{"formula": "In-Ga-Zn oxide (amorphous, 3:2:1 metal atomic ratio)", "case": "O atom (bonded to 3 In and 1 Ga; 2.46 Å from the defect) at an O vacancy with one H 2.8 Å away (charge -1; as H on metal; the missing O was bonded to 4 In; the metals nearest to the vacant site are In at 1.7 Å, In at 2.0 Å, In at 2.2 Å, In at 2.4 Å and Ga at 3.4 Å)", "xc": "LAK on r2SCAN geometries", "remark": "such values missed their lab check; a learned potential made the glass; it may ionize in a larger cell; metals trap two of the electrons, and in HSE06 such forms are almost never as stable as charge +1; the sign means little, as η is near 1", "quadrupole coupling C_Q of ¹⁷O [MHz]": 2.31}
{"formula": "In-Ga-Zn oxide (amorphous, 2:3:1 metal atomic ratio)", "case": "O atom (bonded to 2 In, 1 Ga and 1 Zn; 3.43 Å from the defect) at an O vacancy holding two H (charge +2; as one H on metal and a hydroxyl; the missing O was bonded to 2 In and 1 Ga; nearest metals Ga at 1.8 Å, In at 2.1 Å, In at 2.5 Å, Ga at 2.9 Å and Zn at 3.1 Å)", "xc": "HSE06 on r2SCAN geometries", "remark": "such values missed their lab check; a learned potential made the glass", "quadrupole coupling C_Q of ¹⁷O [MHz]": 2.37}
{"formula": "amorphous In-Ga oxide (In:Ga = 3:1)", "case": "O atom (bonded to 4 In at 2.13 to 2.31 Å), defect-free, quenched sample 5", "xc": "LAK on r2SCAN geometries", "remark": "such values missed their lab check; a learned potential made the glass", "quadrupole coupling C_Q of ¹⁷O [MHz]": 1.93}
{"formula": "In-Ga-Zn oxide (amorphous, 10:1:1 metal atomic ratio)", "case": "O atom (bonded to 3 In and 1 Ga at 1.94 to 2.21 Å), pristine, quenched model 6", "xc": "r2SCAN with semicore states", "remark": "such values missed their lab check; a learned potential made the glass", "quadrupole coupling C_Q of ¹⁷O [MHz]": -2.13}
{"formula": "amorphous InGaZnO4", "case": "O atom (bonded to 2 Ga and 1 Zn; 3.54 Å from the defect) at an O vacancy (charge +2; the missing O was bonded to 3 In; nearest metals In at 2.1 Å, In at 2.2 Å, In at 2.4 Å, Ga at 3.2 Å and In at 3.3 Å)", "xc": "r²SCAN", "remark": "such values missed their lab check; a learned potential made the glass", "quadrupole coupling C_Q of ¹⁷O [MHz]": 5.75, "field-gradient asymmetry η": 0.21}
{"formula": "In-Ga-O in the amorphous phase (In:Ga at. ratio 1:2)", "case": "O atom (bonded to 1 In and 2 Ga; 3.60 Å from the defect) at interstitial H (charge -1; as H on metal; nearest metals Ga at 1.7 Å, In at 1.9 Å, Ga at 3.0 Å, Ga at 3.3 Å and In at 3.3 Å)", "xc": "r²SCAN", "remark": "such values missed their lab check; a learned potential made the glass; usually not the lowest form at this charge", "quadrupole coupling C_Q of ¹⁷O [MHz]": 4.48, "field-gradient asymmetry η": 0.60}
{"formula": "In-Ga-Zn oxide (amorphous, 5:1:3 metal atomic ratio)", "case": "O atom (bonded to 2 In and 1 Zn; to 2 In and 2 Zn without the defect; 2.92 Å from the defect) at an O vacancy (charge 0; the missing O was bonded to 1 In, 1 Ga and 1 Zn; nearest metals Ga at 1.4 Å, Zn at 1.6 Å, In at 2.1 Å, Zn at 3.3 Å and Zn at 3.4 Å)", "xc": "r²SCAN", "remark": "such values missed their lab check; a learned potential made the glass", "quadrupole coupling C_Q of ¹⁷O [MHz]": 4.78, "field-gradient asymmetry η": 0.59}
{"formula": "In-Ga-O in the amorphous phase (In:Ga at. ratio 2:1)", "case": "O atom (bonded to 2 In and 2 Ga at 1.94 to 2.36 Å), pristine, quenched model 4", "xc": "LAK on r2SCAN geometries", "remark": "such values missed their lab check; a learned potential made the glass; the sign means little, as η is near 1", "quadrupole coupling C_Q of ¹⁷O [MHz]": 2.49}
{"formula": "In-Ga-Zn oxide (amorphous, 1:2:1 metal atomic ratio)", "case": "O atom (bonded to 1 In and 2 Ga; 2.84 Å from the defect) at an O vacancy (charge 0; the missing O was bonded to 2 Ga and 1 Zn; nearest metals Ga at 1.6 Å, Ga at 1.9 Å, Zn at 2.6 Å, Ga at 3.0 Å and Ga at 3.1 Å)", "xc": "r²SCAN", "remark": "such values missed their lab check; a learned potential made the glass", "quadrupole coupling C_Q of ¹⁷O [MHz]": 5.82, "field-gradient asymmetry η": 0.56}
{"formula": "In-Ga-O in the amorphous phase (In:Ga at. ratio 1:1)", "case": "O atom (bonded to 2 In and 1 Ga; 3.88 Å from the defect) at interstitial H (charge -1; as a hydroxyl; nearest metals Ga at 2.6 Å, In at 2.6 Å, In at 2.6 Å, Ga at 3.1 Å and In at 3.2 Å)", "xc": "LAK on r2SCAN geometries", "remark": "such values missed their lab check; a learned potential made the glass; it may ionize in a larger cell; metals trap two of the electrons, and in HSE06 such forms are almost never as stable as charge +1; includes a lasting rearrangement of the glass", "quadrupole coupling C_Q of ¹⁷O [MHz]": 4.17}
{"formula": "Ga-Zn-O in the amorphous phase (Ga:Zn at. ratio 5:1)", "case": "O atom (bonded to 3 Ga; 3.16 Å from the defect) at an O vacancy holding one H (charge -1; as H on metal; the missing O was bonded to 2 Ga and 2 Zn; nearest metals Zn at 1.6 Å, Ga at 1.8 Å, Ga at 2.1 Å, Zn at 2.2 Å and Ga at 3.2 Å)", "xc": "LAK on r2SCAN geometries", "remark": "such values missed their lab check; a learned potential made the glass; metals trap two of the electrons", "quadrupole coupling C_Q of ¹⁷O [MHz]": 4.68}
{"formula": "In-Ga-O in the amorphous phase (In:Ga at. ratio 1:5)", "case": "O atom (bonded to 3 Ga; 3.91 Å from the defect) at an O vacancy (charge 0; the missing O was bonded to 3 Ga; nearest metals Ga at 1.5 Å, Ga at 1.8 Å, Ga at 2.4 Å, Ga at 2.9 Å and In at 3.6 Å)", "xc": "LAK on r2SCAN geometries", "remark": "such values missed their lab check; a learned potential made the glass", "quadrupole coupling C_Q of ¹⁷O [MHz]": 3.90}
{"formula": "In-Zn-O in the amorphous phase (In:Zn at. ratio 5:1)", "case": "O atom (bonded to 2 In and 1 Zn; 2.81 Å from the defect) at an O vacancy holding one H (charge +1; as H on metal; the missing O was bonded to 2 In and 1 Zn; nearest metals Zn at 1.9 Å, In at 2.2 Å, In at 2.5 Å, Zn at 3.2 Å and In at 3.2 Å)", "xc": "LAK on r2SCAN geometries", "remark": "such values missed their lab check; a learned potential made the glass", "quadrupole coupling C_Q of ¹⁷O [MHz]": -3.72}
{"formula": "amorphous In-Zn oxide (In:Zn = 1:2)", "case": "O atom (bonded to 1 In and 2 Zn; to 2 In and 2 Zn without the defect; 2.56 Å from the defect) at an O vacancy with two H 4.1 and 4.2 Å away (charge 0; as two H on metals; the missing O was bonded to 4 In; the metals nearest to the vacant site are In at 2.3 Å, In at 2.6 Å, In at 2.6 Å, In at 2.8 Å and Zn at 3.0 Å)", "xc": "LAK on r2SCAN geometries", "remark": "such values missed their lab check; a learned potential made the glass", "quadrupole coupling C_Q of ¹⁷O [MHz]": 4.13}
{"formula": "Ga-Zn-O in the amorphous phase (Ga:Zn at. ratio 2:1)", "case": "O atom (of a hydroxyl; neighbours Ga at 1.84 Å (which has 4 O), Zn at 1.89 Å (4 O); H at 0.987 Å; 0.99 Å from the defect) at interstitial H (charge +1; as a hydroxyl; nearest metals Zn at 2.4 Å, Ga at 2.5 Å, Ga at 2.8 Å, Ga at 2.8 Å and Ga at 2.9 Å)", "xc": "r²SCAN", "remark": "such values missed their lab check; a learned potential made the glass; includes a lasting rearrangement of the glass", "quadrupole coupling C_Q of ¹⁷O [MHz]": 6.65, "field-gradient asymmetry η": 0.74}
{"formula": "In-Ga-Zn oxide (amorphous, 3:1:1 metal atomic ratio)", "case": "O atom (bonded to 1 In, 1 Ga and 1 Zn; to 2 In, 1 Ga and 1 Zn without the defect; 3.07 Å from the defect) at an O vacancy with one H 2.7 Å away (charge -1; as H on metal; the missing O was bonded to 2 In and 1 Ga; the metals nearest to the vacant site are In at 1.5 Å, Ga at 1.7 Å, In at 2.9 Å, Zn at 3.2 Å and In at 3.3 Å)", "xc": "LAK on r2SCAN geometries", "remark": "such values missed their lab check; a learned potential made the glass; metals trap two of the electrons, and in HSE06 such forms are almost never as stable as charge +1; includes a lasting rearrangement of the glass", "quadrupole coupling C_Q of ¹⁷O [MHz]": 5.46}